Simulation summary

With one-shot HSE06 on r²SCAN+rVV10 orbitals and geometries, we obtain for an unsupported 5-cation-layer HfO2 (101) slab cleaved from the centrosymmetric orthorhombic Pbcn phase (indices defined for lattice constants 4.9, 5.7, 5.2 Å, nothing adsorbed) (remark: not checked against measurements; the k-mesh can miss a band edge) an energy from the valence band maximum to the vacuum level (average of both surfaces) of 7.10 eV, an Eea averaged over the two sides of 1.81 eV and a calculated bandgap energy (counting any surface states) of 5.3 eV.